Computed values

When trigonal Ge10MoNaSe4Te8 [P3m1, no. 156] is calculated with r²SCAN+rVV10 (remark: the magnetic order is undecided), the maximum atomic magnetic moment μ_max is 2.17 μB, the J_s is 0.06 T and the E(lowest non-FM order) − E(FM) is 0.0 meV per magnetic atom.